CuTiTaO5 in Pnma, #62 was studied in r2SCAN meta-GGA, where its B0 equals 114 GPa.

Th3Ni3Sb4 in I-43d, #220 was studied in the study of doping limits (r2SCAN, against HSE06's band edges), where its p-type doping limit above the VBM equals -0.70 eV and its n-type dopability limit below the conduction-band minimum (CBM) equals -0.73 eV.

Sn(SO4)F2 in P21/c was studied in G0W0 with spin-orbit coupling, where its calculated electronic band gap equals 6.1 eV.

Mg7CdWO4(SO4)7 in Cm, #8 was studied in r2SCAN0, where its E_form equals -2.1 eV/atom.

Within r2SCAN meta-GGA, delafossite silver nickelate in R-3m, #166 is found to have a calculated density of 7.29 g/cm^3, a formation energy with respect to competing phases of -43 meV atom⁻¹, an E_coh of 4.11 eV/atom and an electronic density of states at the Fermi level N(EF) of 0.41 per eV per atom.

kesterite Ag2ZnSiSe4 (face: (0 0 1)) was studied in r2SCAN+rVV10, where its area fraction of {001} facets in the Wulff shape equals 1 %.

Mg3Sc6Hf2Te16 in P-3m1 was studied in HSE06 hybrid DFT, where its calculated electronic band gap equals 1.1 eV.

Within r2SCAN+rVV10, a (011)-oriented Y5Ge4Se14 surface in P1, #1 (remark: may be polar) is found to have a surface energy per unit area of 0.6 J m-2.

Within r2SCAN meta-GGA, a (101)-oriented cobalt digermanide surface in I4/mcm, #140 is found to have a WF of 4.6 eV.

a (001)-oriented CoPd surface in Cmcm, #63 was studied in RPBE, where its WF equals 4.6 eV.

Fe4BeGeB2 in I4/mcm, #140 was studied in r2SCAN meta-GGA, where its magnetic moment equals 0.0 μ_B/atom.

Within r2SCAN+U, Ta2MoO6 in P-31m, #162 is found to have a B0 of 192 GPa.